DFT results

The (010) surface plane of KNaPdS2 in Cmc2_1, No. 36 (t_film = 11.0 Å) was studied in r2SCAN, where its ionization potential equals 3.68 eV.